First-principles data

| formula | space group | method | isochoric specific heat at 298 K [J/(g K)] |
|---|---|---|---|
| wurtzite zinc telluride | P63mc | r2SCAN+rVV10 | 0.249 |
| C4H6O6Zn | P21/c | r2SCAN+rVV10 | 0.899 |
| CaV2O4 | P21/c | r2SCAN+U | 0.645 |
| K3SbSeS3 | R3c | r2SCAN+rVV10 | 0.454 |
| CoCr2Se3S | Cm | r²SCAN | 0.374 |
| Ti3Pt4Sb4 | I-42m | r²SCAN | 0.183 |
| CaBiO3 | R3 | r²SCAN | 0.354 |
| CsVCl3 | P63/mmc | r2SCAN+U+rVV10 | 0.405 |
| rock-salt cadmium(II) sulfide | Fm-3m | r²SCAN | 0.329 |
| KNaEuTaO5 | P4/nmm | r²SCAN | 0.383 |
| Fr2NaCmBr6 | Fm-3m | r2SCAN+rVV10 | 0.205 |
| CoV5O12 | P1 | r2SCAN+U | 0.655 |
| BaEr2Se4 | Pnma | r2SCAN+rVV10 | 0.215 |
| Y4TiSi2O9F6 | Cmcm | r²SCAN | 0.572 |
| KLiTiF6 | P312 | r²SCAN | 0.896 |
| CaMgIn4S8 | R3m | r²SCAN | 0.410 |
| YVF5 | C2/c | r2SCAN+U | 0.635 |
| CuTi2O5 | C2/c | r²SCAN | 0.629 |
| Sr3ZnNiO6 | R-3c | r2SCAN+U | 0.464 |
| Ba5V3O12Cl | P63/m | r²SCAN | 0.389 |
| MnMoF6 | P-1 | r2SCAN+U | 0.633 |
| YWN3 | P21/m | r²SCAN | 0.289 |
| KZn4AsP2 | R-3m | r²SCAN | 0.427 |
| walstromite (BaCa2Si3O9) | - | r²SCAN | 0.578 |
| hydrohalite (NaCl·2H2O) | - | r2SCAN+rVV10 | 1.30 |
| bismuth trioxide | P21/c | r²SCAN | 0.227 |
| AgIn3P2Se2 | P-4m2 | r2SCAN+rVV10 | 0.277 |
| InAl7N8 | Cm | r²SCAN | 0.599 |
| MgGa2Te4 | I-4 | r2SCAN+rVV10 | 0.247 |
| Ba2Se3 | Cmc21 | r2SCAN+rVV10 | 0.238 |
| AgZnPdF6 | C2/c | r²SCAN | 0.501 |
| gahnite (zinc aluminate) | - | r²SCAN | 0.642 |